Computed values

We ran r²SCAN on FrNbF$_6$ [R$\bar{3}$] (remark: without LO-TO splitting) and found that its top optical phonon is 664 cm-1.
When NbV$_3$Te$_8$ [R$\bar{3}$m] is calculated with rVV10 (remark: without LO-TO splitting), the top optical phonon is 259 cm-1.
We ran GGA-PBEsol on La$_4$RhIn [C2/c] (remark: without LO-TO splitting) and found that its top optical phonon is 132 cm-1.
When In$_2$S$_2$Se [C2/c] is calculated with PET-OMAD-S (machine-learned potential) (remark: without LO-TO splitting), the top optical phonon is 319 cm-1.
We ran SevenNet-l3i5 (machine-learned potential) on K$_2$CuCoH$_6$ [P$\bar{3}$m1] (remark: without LO-TO splitting) and found that its top optical phonon is 1480 cm-1.
When PdAuIn$_2$ [P4/mmm] is calculated with GGA-PBEsol (remark: without LO-TO splitting), the top optical phonon is 153 cm-1.
When Co$_4$NiAl$_3$ [R3m] is calculated with PET-OMat-S (machine-learned potential) (remark: without LO-TO splitting), the top optical phonon is 366 cm-1.
We ran GGA-PBEsol on Ti3W4 [Fmm2] (remark: without LO-TO splitting) and found that its top optical phonon is 245 cm-1.
When TiNbWAl [P4mm] is calculated with GGA-PBEsol (remark: without LO-TO splitting), the top optical phonon is 310 cm-1.
When LaIrPdGa$_2$ [P4/nmm] is calculated with PET-OMAD-S (machine-learned potential) (remark: doubtful: it relaxed to a cell whose proportions differ from the given one's by over 8%; without LO-TO splitting), the top optical phonon is 215 cm-1.
When VHf$_2$TaC$_4$ [R$\bar{3}$m] is calculated with GGA-PBEsol (remark: without LO-TO splitting), the top optical phonon is 711 cm-1.
We ran GGA-PBEsol on InAl$_4$As$_3$Sb$_2$ [Imm2] (remark: without LO-TO splitting) and found that its top optical phonon is 353 cm-1.